Simulation summary

FeZrTaO6 (P42nm, No. 102) was studied in r2SCAN+U shifted to the HSE06 gap, where its direct-transition absorption onset at α = 1 × 10⁴ cm⁻¹ equals 3.92 eV, its theoretical absorption threshold measured from the band-gap energy equals 0.32 eV, its direct-transition absorption onset at α = 10 × 10⁴ cm⁻¹ equals 4.25 eV, its direct contribution to the absorption coefficient at 589 nm equals 0.00 per μm and its photovoltaic efficiency limit of a 0.5 μm film from direct optical transitions equals 0.2 %. inverse spinel CuGa2O4 (P4122, No. 91) was studied in r2SCAN shifted to the HSE06 gap, where its direct-transition absorption onset at α = 1 × 10⁴ cm⁻¹ equals 3.51 eV, its theoretical absorption threshold measured from the band-gap energy equals 0.00 eV, its direct-transition absorption onset at α = 10 × 10⁴ cm⁻¹ equals 4.31 eV, its direct contribution to the absorption coefficient at 589 nm equals 0.00 per μm and its photovoltaic efficiency limit of a 0.5 μm film from direct optical transitions equals 0.5 %. Fr2SiS4 (C2/m, No. 12) was studied in r2SCAN+rVV10 shifted to the HSE06 gap, where its direct-transition absorption onset at α = 1 × 10⁴ cm⁻¹ equals 4.05 eV, its theoretical absorption threshold measured from the band-gap energy equals 0.31 eV, its direct-transition absorption onset at α = 10 × 10⁴ cm⁻¹ equals 4.22 eV, its direct contribution to the absorption coefficient at 589 nm equals 0.00 per μm and its photovoltaic efficiency limit of a 0.5 μm film from direct optical transitions equals 0.1 %. Within r2SCAN shifted to the HSE06 gap, Rb2SnW3O12 (C2, No. 5) is found to have a direct-transition absorption onset at α = 1 × 10⁴ cm⁻¹ of 4.63 eV, a theoretical absorption threshold measured from the band-gap energy of 0.20 eV, a direct-transition absorption onset at α = 10 × 10⁴ cm⁻¹ of 5.08 eV, a direct contribution to the absorption coefficient at 589 nm of 0.00 per μm and a photovoltaic efficiency limit of a 0.5 μm film from direct optical transitions of 0.0 %. Within r2SCAN shifted to the HSE06 gap, K2BaCr2O8 (R-3m) is found to have a direct-transition absorption onset at α = 1 × 10⁴ cm⁻¹ of 4.57 eV, a theoretical absorption threshold measured from the band-gap energy of 0.18 eV, a direct-transition absorption onset at α = 10 × 10⁴ cm⁻¹ of 4.60 eV, a direct contribution to the absorption coefficient at 589 nm of 0.00 per μm and a photovoltaic efficiency limit of a 0.5 μm film from direct optical transitions of 0.0 %. Within r2SCAN+U shifted to the HSE06 gap, Na2CeNpCl8 (P-1, No. 2) is found to have a direct-transition absorption onset at α = 1 × 10⁴ cm⁻¹ of 3.49 eV, a theoretical absorption threshold measured from the band-gap energy of 0.02 eV, a direct-transition absorption onset at α = 10 × 10⁴ cm⁻¹ of 5.69 eV, a direct contribution to the absorption coefficient at 589 nm of 0.00 per μm and a photovoltaic efficiency limit of a 0.5 μm film from direct optical transitions of 0.8 %. Within r2SCAN+U shifted to the HSE06 gap, Na3Mo(PO4)2 (P-3m1, No. 164) is found to have a direct-transition absorption onset at α = 1 × 10⁴ cm⁻¹ of 4.03 eV, a theoretical absorption threshold measured from the band-gap energy of 0.47 eV, a direct-transition absorption onset at α = 10 × 10⁴ cm⁻¹ of 4.19 eV, a direct contribution to the absorption coefficient at 589 nm of 0.00 per μm and a photovoltaic efficiency limit of a 0.5 μm film from direct optical transitions of 0.1 %. Rb2FeI4 (P21) was studied in r2SCAN+U+rVV10 shifted to the HSE06 gap, where its direct-transition absorption onset at α = 1 × 10⁴ cm⁻¹ equals 3.37 eV, its theoretical absorption threshold measured from the band-gap energy equals 0.07 eV, its direct-transition absorption onset at α = 10 × 10⁴ cm⁻¹ equals 4.03 eV, its direct contribution to the absorption coefficient at 589 nm equals 0.00 per μm and its photovoltaic efficiency limit of a 0.5 μm film from direct optical transitions equals 1.6 %. Fr3HI2 (P-3m1, No. 164) was studied in r2SCAN+rVV10 shifted to the HSE06 gap, where its direct-transition absorption onset at α = 1 × 10⁴ cm⁻¹ equals 3.93 eV, its theoretical absorption threshold measured from the band-gap energy equals 0.29 eV, its direct-transition absorption onset at α = 10 × 10⁴ cm⁻¹ equals 4.34 eV, its direct contribution to the absorption coefficient at 589 nm equals 0.00 per μm and its photovoltaic efficiency limit of a 0.5 μm film from direct optical transitions equals 0.1 %. Fr3(B12H12)At (R-3m) was studied in r2SCAN shifted to the HSE06 gap, where its direct-transition absorption onset at α = 1 × 10⁴ cm⁻¹ equals 4.80 eV, its theoretical absorption threshold measured from the band-gap energy equals 0.05 eV, its direct-transition absorption onset at α = 10 × 10⁴ cm⁻¹ equals 5.78 eV, its direct contribution to the absorption coefficient at 589 nm equals 0.00 per μm and its photovoltaic efficiency limit of a 0.5 μm film from direct optical transitions equals 0.0 %. Within r2SCAN shifted to the HSE06 gap, AgSbF4 (I41md, No. 109) is found to have a direct-transition absorption onset at α = 1 × 10⁴ cm⁻¹ of 4.09 eV, a theoretical absorption threshold measured from the band-gap energy of 0.58 eV, a direct-transition absorption onset at α = 10 × 10⁴ cm⁻¹ of 4.48 eV, a direct contribution to the absorption coefficient at 589 nm of 0.00 per μm and a photovoltaic efficiency limit of a 0.5 μm film from direct optical transitions of 0.0 %. CsTlSiSeS2 (C2/m, No. 12) was studied in r2SCAN+rVV10 shifted to the HSE06 gap, where its direct-transition absorption onset at α = 1 × 10⁴ cm⁻¹ equals 3.37 eV, its theoretical absorption threshold measured from the band-gap energy equals 0.27 eV, its direct-transition absorption onset at α = 10 × 10⁴ cm⁻¹ equals 3.53 eV, its direct contribution to the absorption coefficient at 589 nm equals 0.00 per μm and its photovoltaic efficiency limit of a 0.5 μm film from direct optical transitions equals 1.7 %. Within r2SCAN shifted to the HSE06 gap + SOC, KPbGaF6 (P312) is found to have a direct-transition absorption onset at α = 1 × 10⁴ cm⁻¹ of 5.69 eV, a theoretical absorption threshold measured from the band-gap energy of 0.29 eV, a direct-transition absorption onset at α = 10 × 10⁴ cm⁻¹ of 5.69 eV, a direct contribution to the absorption coefficient at 589 nm of 0.00 per μm and a photovoltaic efficiency limit of a 0.5 μm film from direct optical transitions of 0.0 %. Within r2SCAN shifted to the HSE06 gap, Bi2TiO5 (Cmc21, No. 36) is found to have a direct-transition absorption onset at α = 1 × 10⁴ cm⁻¹ of 3.99 eV, a theoretical absorption threshold measured from the band-gap energy of 0.10 eV, a direct-transition absorption onset at α = 10 × 10⁴ cm⁻¹ of 4.65 eV, a direct contribution to the absorption coefficient at 589 nm of 0.00 per μm and a photovoltaic efficiency limit of a 0.5 μm film from direct optical transitions of 0.1 %. Within r2SCAN shifted to the HSE06 gap, K2SiO3 (P21/c, No. 14) is found to have a direct-transition absorption onset at α = 1 × 10⁴ cm⁻¹ of 6.30 eV, a theoretical absorption threshold measured from the band-gap energy of 0.75 eV, a direct-transition absorption onset at α = 10 × 10⁴ cm⁻¹ of 7.40 eV, a direct contribution to the absorption coefficient at 589 nm of 0.00 per μm and a photovoltaic efficiency limit of a 0.5 μm film from direct optical transitions of 0.0 %. La2FeGaO6 (P21/c, No. 14) was studied in r2SCAN+U shifted to the HSE06 gap, where its direct-transition absorption onset at α = 1 × 10⁴ cm⁻¹ equals 3.91 eV, its theoretical absorption threshold measured from the band-gap energy equals 0.47 eV, its direct-transition absorption onset at α = 10 × 10⁴ cm⁻¹ equals 4.51 eV, its direct contribution to the absorption coefficient at 589 nm equals 0.00 per μm and its photovoltaic efficiency limit of a 0.5 μm film from direct optical transitions equals 0.2 %. Within r2SCAN+rVV10 shifted to the HSE06 gap, Ba2SiS4 (Pnma, No. 62) is found to have a direct-transition absorption onset at α = 1 × 10⁴ cm⁻¹ of 4.28 eV, a theoretical absorption threshold measured from the band-gap energy of 0.20 eV, a direct-transition absorption onset at α = 10 × 10⁴ cm⁻¹ of 4.57 eV, a direct contribution to the absorption coefficient at 589 nm of 0.00 per μm and a photovoltaic efficiency limit of a 0.5 μm film from direct optical transitions of 0.0 %. Within r2SCAN shifted to the HSE06 gap, PuO(AsO4) (C2/c, No. 15) is found to have a direct-transition absorption onset at α = 1 × 10⁴ cm⁻¹ of 3.19 eV, a theoretical absorption threshold measured from the band-gap energy of 0.32 eV, a direct-transition absorption onset at α = 10 × 10⁴ cm⁻¹ of 3.82 eV, a direct contribution to the absorption coefficient at 589 nm of 0.00 per μm and a photovoltaic efficiency limit of a 0.5 μm film from direct optical transitions of 3.0 %. C4H6FO6Tb (C2/m, No. 12) was studied in r2SCAN+rVV10 shifted to the HSE06 gap (remark: 4f levels left out), where its direct-transition absorption onset at α = 1 × 10⁴ cm⁻¹ equals 6.83 eV, its theoretical absorption threshold measured from the band-gap energy equals 0.24 eV, its direct-transition absorption onset at α = 10 × 10⁴ cm⁻¹ equals 7.32 eV, its direct contribution to the absorption coefficient at 589 nm equals 0.00 per μm and its photovoltaic efficiency limit of a 0.5 μm film from direct optical transitions equals 0.0 %. RbMnO2 (P-1, No. 2) was studied in r2SCAN+U shifted to the HSE06 gap, where its direct-transition absorption onset at α = 1 × 10⁴ cm⁻¹ equals 3.92 eV, its theoretical absorption threshold measured from the band-gap energy equals 0.16 eV, its direct-transition absorption onset at α = 10 × 10⁴ cm⁻¹ equals 4.39 eV, its direct contribution to the absorption coefficient at 589 nm equals 0.00 per μm and its photovoltaic efficiency limit of a 0.5 μm film from direct optical transitions equals 0.1 %. Sr2SnS4 (Pnma, No. 62) was studied in r2SCAN+rVV10 shifted to the HSE06 gap, where its direct-transition absorption onset at α = 1 × 10⁴ cm⁻¹ equals 3.59 eV, its theoretical absorption threshold measured from the band-gap energy equals 0.04 eV, its direct-transition absorption onset at α = 10 × 10⁴ cm⁻¹ equals 3.94 eV, its direct contribution to the absorption coefficient at 589 nm equals 0.00 per μm and its photovoltaic efficiency limit of a 0.5 μm film from direct optical transitions equals 0.9 %. C2H8Cl3MnN (P21/c) was studied in r2SCAN+rVV10 shifted to the HSE06 gap, where its direct-transition absorption onset at α = 1 × 10⁴ cm⁻¹ equals 5.58 eV, its theoretical absorption threshold measured from the band-gap energy equals 0.06 eV, its direct-transition absorption onset at α = 10 × 10⁴ cm⁻¹ equals 5.77 eV, its direct contribution to the absorption coefficient at 589 nm equals 0.00 per μm and its photovoltaic efficiency limit of a 0.5 μm film from direct optical transitions equals 0.0 %. Within r2SCAN+U shifted to the HSE06 gap, RaNi3V2O8(OH)2 (R-3m, No. 166) is found to have a direct-transition absorption onset at α = 1 × 10⁴ cm⁻¹ of 4.02 eV, a theoretical absorption threshold measured from the band-gap energy of 0.12 eV, a direct-transition absorption onset at α = 10 × 10⁴ cm⁻¹ of 4.70 eV, a direct contribution to the absorption coefficient at 589 nm of 0.00 per μm and a photovoltaic efficiency limit of a 0.5 μm film from direct optical transitions of 0.0 %. TlPb2Cl5 (P21/c, No. 14) was studied in r2SCAN shifted to the HSE06 gap + SOC, where its direct-transition absorption onset at α = 1 × 10⁴ cm⁻¹ equals 3.71 eV, its theoretical absorption threshold measured from the band-gap energy equals 0.06 eV, its direct-transition absorption onset at α = 10 × 10⁴ cm⁻¹ equals 3.98 eV, its direct contribution to the absorption coefficient at 589 nm equals 0.00 per μm and its photovoltaic efficiency limit of a 0.5 μm film from direct optical transitions equals 0.5 %.